With r2SCAN on HSE06 geometries, we obtain for a pair made of a Cl substitutional on O and a Mg substitutional on Zr in monoclinic zirconia (P2<sub>1</sub>/c, #14) (charge 0, spin 1/2, on the O site with 3 Zr at a mean 2.09 Å, about C1 symmetry, nucleus: Zr with 6 O at 2.05 to 2.25 Å and 1 Cl at 2.67 Å, 5.1 Å from the atom with the most spin) (remark: this charge is never the stable one; the isotropic part lacks core polarization; in a test radical the isotropic part was over 25% off the all-electron value) an axial hyperfine parameter b of ⁹¹Zr (defined by A∥ = a + 2b) of -1.91 MHz.
Calculations on a pair made of a Ta substitutional on Hf and an Y substitutional on Hf in ordered Hf<sub>0.5</sub>Zr<sub>0.5</sub>O<sub>2</sub> (Pc, #7) (polar orthorhombic phase, Hf and Zr in alternate (001) planes, charge +1, spin 1/2, about C1 symmetry, nucleus: Zr with 7 O at 2.04 to 2.26 Å, 3.13 Å from the atom with the most spin) with PBEsol on HSE06 geometries (remark: a lower, rearranged state exists; the isotropic part lacks core polarization) yield an axial hyperfine parameter b of ⁹¹Zr (defined by A∥ = a + 2b) of -0.34 MHz.